Simulation summary

amorphous 10:1:1 indium-gallium-zinc oxide, O atom (bonded to 3 In and 1 Ga at 1.89 to 2.51 Å), defect-free, quenched sample 5 by r2SCAN with semicore states (remark: such values missed their lab check; a learned potential made the glass) → ¹⁷O quadrupolar coupling constant C_Q -1.39 MHz
amorphous 2:1:2 indium-gallium-zinc oxide, O atom (bonded to 3 In and 1 Zn; 2.74 Å from the defect) at interstitial H (charge -1; as H on metal; nearest metals Zn at 1.6 Å, Ga at 2.9 Å, In at 3.0 Å, Zn at 3.0 Å and In at 3.5 Å) by DFT-r2SCAN (remark: such values missed their lab check; a learned potential made the glass; usually not the lowest form at this charge) → ¹⁷O quadrupolar coupling constant C_Q -2.73 MHz, electric field gradient asymmetry parameter 0.89
amorphous In-Ga-Zn oxide (In:Ga:Zn = 2:1:3), O atom (bonded to 1 In, 1 Ga and 2 Zn; 2.36 Å from the defect) at an O vacancy holding two H (charge +2; as one H on metal and a hydroxyl; the missing O was bonded to 3 In and 1 Zn; nearest metals In at 2.1 Å, In at 2.1 Å, Zn at 2.5 Å, In at 2.6 Å and Zn at 3.2 Å) by DFT-r2SCAN (remark: such values missed their lab check; a learned potential made the glass) → ¹⁷O quadrupolar coupling constant C_Q 2.32 MHz, electric field gradient asymmetry parameter 0.59
amorphous indium gallium oxide with an atomic In:Ga ratio of 1:2, O atom (bonded to 1 In and 2 Ga; 3.50 Å from the defect) at interstitial H (charge -1; as a hydroxyl; nearest metals Ga at 2.4 Å, In at 2.7 Å, Ga at 2.8 Å, Ga at 3.1 Å and Ga at 3.2 Å) by LAK on r2SCAN geometries (remark: such values missed their lab check; a learned potential made the glass; metals trap two of the electrons, and in HSE06 such forms are almost never as stable as charge +1; includes a lasting rearrangement of the glass) → ¹⁷O quadrupolar coupling constant C_Q -5.20 MHz
amorphous Ga-Zn oxide (Ga:Zn = 1:1), O atom (bonded to 2 Ga and 1 Zn at 1.83 to 1.90 Å) (the lower in coupling of 2 such), defect-free, quenched sample 8 by r2SCAN with semicore states (remark: such values missed their lab check; a learned potential made the glass; the sign means little, as η is near 1) → ¹⁷O quadrupolar coupling constant C_Q -3.49 MHz
amorphous indium gallium oxide with an atomic In:Ga ratio of 1:5, O atom (bonded to 2 In and 1 Ga; 2.59 Å from the defect) at an O vacancy holding one H (charge -1; as H on metal; the missing O was bonded to 1 In and 2 Ga; nearest metals Ga at 1.3 Å, Ga at 2.0 Å, In at 2.2 Å, Ga at 3.5 Å and Ga at 3.6 Å) by LAK on r2SCAN geometries (remark: such values missed their lab check; a learned potential made the glass; metals trap two of the electrons, and in HSE06 such forms are almost never as stable as charge +1) → ¹⁷O quadrupolar coupling constant C_Q 4.87 MHz
amorphous gallium zinc oxide with an atomic Ga:Zn ratio of 5:1, O atom (bonded to 2 Ga and 1 Zn; 2.39 Å from the defect) at interstitial H (charge +1; as a hydroxyl; nearest metals Ga at 2.4 Å, Ga at 2.4 Å, Ga at 2.4 Å, Ga at 2.5 Å and Ga at 2.9 Å) by DFT-r2SCAN (remark: such values missed their lab check; a learned potential made the glass) → ¹⁷O quadrupolar coupling constant C_Q 5.68 MHz, electric field gradient asymmetry parameter 0.62
amorphous In-Ga-Zn oxide (In:Ga:Zn = 3:1:1), O atom (bonded to 4 In at 2.13 to 2.29 Å), defect-free, quenched sample 6 by LAK on r2SCAN geometries (remark: such values missed their lab check; a learned potential made the glass) → ¹⁷O quadrupolar coupling constant C_Q -3.08 MHz